Computed values

RPBE ΔSCF on r2SCAN+rVV10 geometries run on bare (110)-oriented tantalum surface, surface Ta atom (bonded to 10 Ta, and to 2 C and Pt of the adsorbate; 0.1 Å above the adsorbate-free surface's top heavy atom; one of 2 alike) beside reacted Pt(MeCp)Me3 (split into C8H13Pt (on Ta) and CH3 (on Ta)), surface coverage 0.81 nm⁻² (remark: its lab check passed, but had no case like this; other products may be lower) finished: EB(Ta 4f7/2) (EF = 0, calibrated to one experimental line) = 22.14 eV, Ta 4f7/2 core-level shift with respect to the substrate line = 0.58 eV
PBEsol ΔSCF on r2SCAN+rVV10 geometries run on uncovered, distorted (100) face of TaN in its cubic phase, surface Ta atom (bonded to 5 N, and to O of the adsorbate; 0.5 Å below the adsorbate-free surface's top heavy atom; one of 2 alike) beside the adsorbed product of the step MoO2Cl2 → MoO2Cl* + Cl*, surface coverage 0.65 nm⁻² (remark: its lab check passed, but had no case like this; the thin slab distorts; the surface is metastable, as it has a lower form; the program warned about the relaxation's electronic state; the slab is probably too thin, so it may be 0.4 eV off; its calibration, in a metal, may not carry over; the product may have lower forms) finished: EB(Ta 4f7/2) (EF = 0, calibrated to one experimental line) = 24.06 eV